Computed values

Task: estimate the PBE result for Ge2HfSiN4O2 (space group P1) (remark: doubtful: it includes the strain energy of another functional's geometry).
Answer: formation energy per atom -1.15 eV atom⁻¹

Q: What does r²SCAN+rVV10 give for a sheet of ScGeBiTe4 (space group R3m) (1 layer)?
A: The directionally averaged hole effective mass (harmonic mean) is 0.393 m_0.

Q: What does LDA give for a PtNi(11-20) slab (space group R-3m) (6.7 Å thick layer)?
A: The electron work function is 5.17 eV.

Task: estimate the PBE result for a PdTiSi2(010) slab (space group Pmc21) (9.5 Å thick layer).
Answer: electron work function 4.64 eV

Q: What does PBEsol give for a neutral Cr-site vacancy (V_Cr) (site 1 of 2) in Cr3WO8 (space group Cmmm) (24-atom supercell)?
A: The D(E) averaged from about 0.4 eV below to about 0.4 eV above EF is 0.305 states/eV per atom, the net μ_spin per cell is 10 Bohr magnetons and the largest on-site spin moment is 2.266 Bohr magnetons.

Task: estimate the PBEsol result for a neutral Te-site vacancy (V_Te) (next to 2 Ge and 4 Sn) in ordered Sn0.5Ge0.5Te (space group P4/mmm) (32-atom supercell).
Answer: mean outward displacement of first-shell atoms from the defect site -0.155 angstrom and maximum host-atom displacement Δr_max 0.273 angstrom

Q: What does PBE give for an IrMn3(0001) slab (space group P63/mmc) (6.0 Å thick layer) (remark: doubtful)?
A: The D(E) averaged from about 0.2 eV below to about 0.2 eV above EF is 1.690 states/eV per atom.

Task: estimate the r²SCAN+rVV10 result for TiNbMo2 (space group Imm2).
Answer: D(E) averaged from about 0.2 eV below to about 0.2 eV above EF 0.800 states/eV per atom and mean Fermi velocity ⟨vF⟩ 4.490 10⁵ m/s

Q: What does LDA give for BiSbS3 (space group Cm) (remark: doubtful: it includes the strain energy of another functional's geometry)?
A: The formation energy per atom is -0.35 eV atom⁻¹.

Task: estimate the PBE result for CsCl-type CsI.
Answer: relative permittivity εr (electronic contribution, averaged over directions) 3.194, orientationally averaged refractive index in the long-wavelength limit 1.787 and optical anisotropy Δn (ne − no) 0.000
Measurements on it find an electronic permittivity of 3.09 (low temperature) and a refractive index of 1.74.

Task: estimate the PBEsol result for the (11-20) surface of Li2TaNbO6 (space group R-3) (5.2 Å film).
Answer: calculated energy band gap 3.37 eV

Q: What does rev-vdW-DF2 give for an ultrathin sheet of graphite (C) (space group P63/mmc) (N = 3 layers)?
A: The mean NN distance is 1.424 angstrom, the vertical height h between the lowest and highest atoms is 6.646 angstrom and the mean spacing of neighbouring layers is 3.323 angstrom.

Q: What does r²SCAN+D3(BJ)+SOC give for an ultrathin sheet of ZrTe2 (space group P-3m1) (1 ML) (remark: doubtful: it includes the strain energy of another functional's geometry)?
A: The formation energy per atom is -0.94 eV atom⁻¹.

Task: estimate the MACE-MPA-0+D3(BJ) (machine-learned potential) result for a sheet of HfPtSSe3 (space group Pm) (2 layers).
Answer: cleavage energy 0.61 J m-2

Task: estimate the PET-OMAD-S (machine-learned potential) result for GaInLi3 (space group R3m) (remark: without LO-TO splitting).
Answer: ω_max(Γ) 368 cm^-1

Q: What does rSCAN give for InCl (space group Cmcm)?
A: The calculated minimum direct band gap is 1.506 eV.